ωB97M-V/SMD//B3LYP-D4 with no outer waters predicts that aqueous [TaO(C7H4O3)(OH)2(H2O)]⁻ (distorted octahedral, singlet, ligand bound by 1 carboxyl O and 1 phenolic O; ligand, in any protonation state: salicylate) has a Wiberg bond order from Ta to the ligand's phenolic O of 0.59, a Wiberg bond order from Ta to the ligand's carboxyl O of 0.50, a Wiberg bond order from Ta to oxo of 1.68, a lowest Wiberg bond order from Ta to hydroxide of 0.79, a highest Wiberg bond order from Ta to hydroxide of 0.80 and a Wiberg bond order from Ta to water of 0.18.